First-principles data

monoclinic In3La2Rh2 (C2/m) | r²SCAN | average volume per atom 23 Å^3/atom